PBEsol run on HfV2MoO6 (space group R3) (remark: doubtful; without LO-TO splitting) finished: highest zone-center phonon frequency = 653 cm⁻¹
MACE-MPA-0+D3(BJ) (machine-learned potential) run on Ba3P2O2S6 (space group P-3m1) (remark: without LO-TO splitting) finished: highest zone-center phonon frequency = 1024 cm⁻¹